DFT results

B2NAs (P-4m2), -1% biaxial strain in the (110) plane by GFN1-xTB (tight binding) => strain energy per atom 2.706 meV per atom, mean in-plane normal stress in the tension-positive convention -4.586 GPa
zirconium silicon telluride (P4/nmm), ε$_{biax}$ = +1% in the (100) plane by PET-OMat-S+D3(BJ) (machine-learned potential) => strain energy per atom 2.336 meV per atom, mean in-plane normal stress in the tension-positive convention 1.799 GPa